Simulation summary

| compound | space group | system | method | calculated energy band gap [eV] |
|---|---|---|---|---|
| Pb2STe | R-3m | R3m order with 50% unlike pairs | DFT-LDA | 0.54 |
| Cu<sub>2</sub>SnZr | P6<sub>3</sub>/mmc | under biaxial strain of -3.6% in the (0001) plane | hybrid DFT (HSE06) | 0.00 |